Calculated properties

Q: What does LDA give for charge-compensated La-doped tetragonal ZrO2 (P42/nmc) with La on 12.5% of cation sites and vacancies on 3.12% of O sites (clamped to the polar phase's (001) plane at +2% biaxial strain, in its own lowest orientation, one quasi-random Zr28La4O62 cell) (remark: the same calculation in r2SCAN+rVV10 missed its lab check; the polar phase is strongly distorted; the tetragonal cell is distorted, and is tetragonal only on average)?
A: The film energy relative to the polar orthorhombic phase (Pca2_1) film is -33.3 meV per formula unit.

Q: What does PBEsol give for monoclinic (P21/c) Hf0.5Zr0.5O2 with Sn on 6.25% of the cation sites (clamped to the polar phase's (111) plane at -2% biaxial strain, in its own lowest orientation, one quasi-random Hf15Zr15Sn2O64 cell) (remark: not checked against measurements; the monoclinic phase is strongly distorted)?
A: The film energy relative to the polar orthorhombic phase (Pca2_1) film is -8.0 meV per formula unit.

Q: What does r2SCAN+rVV10 give for charge-compensated La-doped tetragonal Hf0.5Zr0.5O2 (P42/nmc) with La on 12.5% of cation sites and vacancies on 3.12% of O sites (clamped to the polar phase's (001) plane at 0% biaxial strain, in its own lowest orientation, one quasi-random Hf14Zr14La4O62 cell) (remark: this method missed its lab check; the tetragonal cell is distorted, and is tetragonal only on average)?
A: The film energy relative to the polar orthorhombic phase (Pca2_1) film is -15.5 meV per formula unit.

Q: What does r2SCAN+rVV10 give for vacancy-compensated Be-doped HfO2 (monoclinic, P21/c) with 3.12% Be on cation sites and 1.56% vacancies on O sites (clamped to the polar phase's (111) plane at -2% biaxial strain, in its own lowest orientation, one quasi-random Hf31BeO63 cell) (remark: not checked against measurements; the monoclinic phase is strongly distorted)?
A: The film energy relative to the polar orthorhombic phase (Pca2_1) film is -8.7 meV per formula unit.

Q: What does r2SCAN+rVV10 give for polar orthorhombic (Pca21) Hf0.5Zr0.5O2 with Sr on 6.25% of the cation sites and compensating vacancies on 3.12% of the O sites (clamped to the polar phase's (111) plane at 0% biaxial strain, in its own lowest orientation, one quasi-random Hf15Zr15Sr2O62 cell) (remark: not checked against measurements)?
A: The film energy relative to the polar orthorhombic phase (Pca2_1) film is 0.0 meV per formula unit.

Task: estimate the LDA result for vacancy-compensated Ga-doped ZrO2 (monoclinic, P21/c) with 6.25% Ga on cation sites and 1.56% vacancies on O sites (clamped to the polar phase's (001) plane at -3% biaxial strain, in its own lowest orientation, one quasi-random Zr30Ga2O63 cell) (remark: not checked against measurements).
Answer: film energy relative to the polar orthorhombic phase (Pca2_1) film -23.1 meV per formula unit

Task: estimate the LDA result for polar o-Hf0.5Zr0.5O2 with 3.12% of the cations replaced by Zn and 1.56% of the O sites left vacant as compensation (clamped to the polar phase's (001) plane at 0% biaxial strain, in its own lowest orientation, one quasi-random Zr16Hf15ZnO63 cell) (remark: not checked against measurements).
Answer: film energy relative to the polar orthorhombic phase (Pca2_1) film 0.0 meV per formula unit

Task: estimate the PBEsol result for monoclinic (P21/c) HfO2 with Mg on 6.25% of the cation sites and compensating vacancies on 3.12% of the O sites (clamped to the polar phase's (111) plane at -2% biaxial strain, in its own lowest orientation, one quasi-random Hf30Mg2O62 cell) (remark: not checked against measurements; the monoclinic phase is strongly distorted).
Answer: film energy relative to the polar orthorhombic phase (Pca2_1) film -11.6 meV per formula unit

Task: estimate the LDA result for tetragonal (P42/nmc) ZrO2 (clamped to the polar phase's (101) plane at +1% biaxial strain, in its own lowest orientation) (remark: the same calculation in r2SCAN+rVV10 missed its lab check).
Answer: film energy relative to the polar orthorhombic phase (Pca2_1) film 11.1 meV per formula unit

Q: What does PBEsol give for cerium-doped ZrO2, monoclinic P21/c polymorph, 6.25% cation-site doping (clamped to the polar phase's (001) plane at +3% biaxial strain, in its own lowest orientation, one quasi-random Zr30Ce2O64 cell) (remark: not checked against measurements)?
A: The film energy relative to the polar orthorhombic phase (Pca2_1) film is -101.4 meV per formula unit.

Task: estimate the HSE06 on r2SCAN+rVV10 geometries result for vacancy-compensated Lu-doped Hf0.5Zr0.5O2 (monoclinic, P21/c) with 6.25% Lu on cation sites and 1.56% vacancies on O sites (clamped to the polar phase's (111) plane at +2% biaxial strain, in its own lowest orientation, one quasi-random Hf15Zr15Lu2O63 cell) (remark: not checked against measurements).
Answer: film energy relative to the polar orthorhombic phase (Pca2_1) film -2.0 meV per formula unit

Q: What does LDA give for antipolar orthorhombic (Pbca) Hf0.5Zr0.5O2 (clamped to the polar phase's (101) plane at +2% biaxial strain, in its own lowest orientation, one quasi-random Hf16Zr16O64 cell) (remark: not checked against measurements)?
A: The film energy relative to the polar orthorhombic phase (Pca2_1) film is -7.7 meV per formula unit.

Q: What does LDA give for monoclinic (P21/c) ZrO2 with uncompensated vacancies on 1.56% of the O sites (clamped to the polar phase's (111) plane at 0% biaxial strain, in its own lowest orientation, Zr32O63 cell) (remark: not checked against measurements; the monoclinic phase is strongly distorted)?
A: The film energy relative to the polar orthorhombic phase (Pca2_1) film is 61.5 meV per formula unit.

Task: estimate the r2SCAN+rVV10 result for antipolar o-HfO2 (Pbca) with 12.5% La cation substitution compensated by 3.12% vacancies on the O sublattice (clamped to the polar phase's (111) plane at 0% biaxial strain, in its own lowest orientation, one quasi-random Hf28La4O62 cell) (remark: not checked against measurements).
Answer: film energy relative to the polar orthorhombic phase (Pca2_1) film -3.8 meV per formula unit

Q: What does PBEsol give for antipolar o-Hf0.5Zr0.5O2 (Pbca) with 6.25% Ca cation substitution compensated by 3.12% vacancies on the O sublattice (clamped to the polar phase's (001) plane at -2% biaxial strain, in its own lowest orientation, one quasi-random Hf15Zr15Ca2O62 cell) (remark: not checked against measurements)?
A: The film energy relative to the polar orthorhombic phase (Pca2_1) film is -44.9 meV per formula unit.

Q: What does HSE06 on r2SCAN+rVV10 geometries give for polar o-Hf0.5Zr0.5O2 with 12.5% of the cations replaced by Ga and 3.12% of the O sites left vacant as compensation (clamped to the polar phase's (111) plane at +2% biaxial strain, in its own lowest orientation, one quasi-random Hf14Zr14Ga4O62 cell) (remark: not checked against measurements; the polar phase is strongly distorted; the best-oriented polar phase is strongly distorted)?
A: The film energy relative to the polar orthorhombic phase (Pca2_1) film is -1.6 meV per formula unit.